First-principles data

AmMgH₄ (space group Cmc2₁, no. 36); r²SCAN; sizes of spin moments (with spin-orbit coupling, Am) 5.70 μB; net spin moment (with spin-orbit coupling) 6.85 μB per formula unit
Na₂PbReCl₈ (space group P2/m, no. 10); r2SCAN+rVV10; sizes of spin moments (with spin-orbit coupling, Re) 1.75 μB
FeSnSbO₆ (space group P3̄1c, no. 163); r2SCAN+U; sizes of spin moments (with spin-orbit coupling, Fe) 4.10 μB
FePd₉Te₂ (space group P4/mmm, no. 123); r²SCAN; sizes of spin moments (with spin-orbit coupling, Fe) 3.58 μB
CoPtSnO6 (space group P42nm); r2SCAN+U; sizes of spin moments (with spin-orbit coupling, Co) 2.99 μB; sizes of spin moments (with spin-orbit coupling, Pt) 0.20 μB
Ca₄YbO(BO₃)₃ (space group Cm, no. 8); r²SCAN; sizes of spin moments (with spin-orbit coupling, Yb) 0.85 μB; net spin moment (with spin-orbit coupling) 0.91 μB per formula unit
Yb₂AmNbO₆ (space group Pc, no. 7); r²SCAN; sizes of spin moments (with spin-orbit coupling, Am) 5.68 μB; net spin moment (with spin-orbit coupling) 6.05 μB per formula unit
Na₃Tl₃FeBr₈ (space group C2/m, no. 12); r2SCAN+U+rVV10; sizes of spin moments (with spin-orbit coupling, Fe) 3.67 μB